Q: What does DD-PBE0 on HSE06 geometries give for interstitial N in diamond cubic Si [Fd-3m] (charge 0, spin 1/2, about Cs symmetry, nucleus: Si with 4 Si at 2.29 to 2.36 Å, 2.29 Å from the atom with the most spin, mean of 2 alike) (remark: the isotropic part lacks core polarization)?
A: The isotropic ²⁹Si hyperfine coupling a is -13.6 MHz and the axial ²⁹Si hyperfine coupling b (A∥ = a + 2b) is -1.48 MHz.

Q: What does r2SCAN on HSE06 geometries give for the Ta interstitial in beta-Si$_{3}$N$_{4}$ (charge +1, spin 1, about S6 symmetry, nucleus: Si with 4 N at 1.71 to 1.77 Å, 2.82 Å from the atom with the most spin, mean of 6 alike) (remark: the isotropic part lacks core polarization)?
A: The isotropic ²⁹Si hyperfine coupling a is 0.87 MHz and the axial ²⁹Si hyperfine coupling b (A∥ = a + 2b) is -0.46 MHz.

Task: estimate the DFT-HSE06 result for a carbon–silicon divacancy in 4H-SiC (4H polytype, charge -1, spin 1/2, on the quasi-cubic site of C and the quasi-cubic site of Si, about Cs symmetry, nucleus: Si with 4 C at 1.78 to 1.91 Å, 3.69 Å from the atom with the most spin, mean of 2 alike) (remark: the isotropic part lacks core polarization).
Answer: isotropic ²⁹Si hyperfine coupling a 4.97 MHz and axial ²⁹Si hyperfine coupling b (A∥ = a + 2b) -0.27 MHz

Q: What does r2SCAN on HSE06 geometries give for a Ga-for-Si substitution in α-quartz SiO$_{2}$ (charge 0, spin 1/2, about C1 symmetry, nucleus: Si with 4 O at 1.59 to 1.69 Å, 1.69 Å from the atom with the most spin) (remark: HSE06, which gave the structure, may spread the hole too far; the isotropic part lacks core polarization)?
A: The isotropic ²⁹Si hyperfine coupling a is 31.5 MHz and the axial ²⁹Si hyperfine coupling b (A∥ = a + 2b) is -0.63 MHz.